## (HF)(NF3) (Cmc21)
r²SCAN results
density: 1.96 g/cm3
E_hull (compound itself excluded from the hull): 6 meV per atom
cohesive energy per atom: 2.67 eV atom⁻¹

## orthorhombic sodium copper phosphide Na₂CuP (Cmcm)
r²SCAN results
r2SCAN-calculated ε_inf: 8.92

## orthorhombic Sc₂SeS₂ (Immm)
r²SCAN results
net spin moment: 0.0 μ_B/atom

## monoclinic TeI (tellurium monoiodide) (C2/m)
r²SCAN+rVV10 with independent particles and HSE06's gap, where absorption reaches 1 per μm results
remark: by direct transitions alone, 0.33 eV above the indirect gap
photon energy at which the absorption coefficient reaches 1 μm⁻¹: 1.19 eV

## 1T-Lu2CCl2 (P-3m1)
G0W0 from r²SCAN (with r²SCAN's spin-orbit coupling added) results
calculated lowest direct G₀W₀ quasiparticle gap including SOC: 1.95 eV
calculated minimum direct gap minus fundamental gap from G0W0 with spin-orbit coupling: 0.10 eV

## orthorhombic Ga (gallium) (Cmcm)
r²SCAN results
net spin moment: 0.0 μ_B/atom

## orthorhombic Se₂Cl₂ (diselenium dichloride) (Pcca)
r²SCAN+D4 results
electric field gradient V_zz at the Cl site: 34.71 10²¹ V/m²
chlorine quadrupole asymmetry parameter: 0.11
ν_NQR(³⁵Cl): 34.35 MHz
³⁵Cl nuclear quadrupole coupling constant: 68.57 MHz

## monoclinic P₂TeO₇ (P2₁)
r²SCAN+rVV10 results
net spin moment: 0.0 μ_B/atom

## YMo2Al4 (I4/mmm)
r²SCAN results
net spin moment: 0.0 μ_B/atom

## monoclinic sodium lanthanum cadmium oxide NaLaCd₂O₄ (C2/c)
r²SCAN results
calculated band gap: 2.2 eV

## rhombohedral SnAs₂Te₄ (R3̄m)
r²SCAN results
net spin moment: 0.0 μ_B/atom

## rhombohedral Ba-Sr-Pt-Hg compound Ba₃SrPtHg₃ (R3̄m)
r²SCAN+rVV10 results
V/N: 32 A^3/atom